DFT results

At the r2SCAN, Reuss's bound at 300 K level, spinel ZnGa2O4 (space group Fd-3m) shows a Reuss bulk modulus K_R at room temperature (r2SCAN) of 189.9 GPa. Experimentally, it has a bulk modulus of 233 GPa (spinel).
According to r2SCAN, Reuss's bound at 300 K, Al₃Co₄Fe (space group No. 229) has a Reuss bulk modulus K_R at room temperature (r2SCAN) of 184.9 GPa.